Q: What does r2SCAN+rVV10 give for Zn2GaTe4 (space group I-42m, no. 121)?
A: The DOS at E_F with SOC is 0.50 per eV per atom.